Task: estimate the ωB97M-V/SMD//B3LYP-D4 result for the third transition state in the aqueous cleavage of the Si-F bond of Si(OH)3-F by water (6 further explicit waters, in pure water, associative path; at this point: Si-F breaks).
Answer: Wiberg bond index of the Si–F bond to the leaving group 0.18, central Si atomic charge (IAO) 1.93 e and IAO charge q(F) of the leaving atom -0.72 e

Q: What does ωB97M-V/SMD//B3LYP-D4 give for the second transition state in the aqueous cleavage of the Si-F bond of Si(OH)3-F by OH⁻ (1 further explicit water, etchant at 1 mol/L, associative path; at this point: Si-F breaks)?
A: The Wiberg bond index of the Si–F bond to the leaving group is 0.20, the central Si atomic charge (IAO) is 1.92 e and the IAO charge q(F) of the leaving atom is -0.72 e.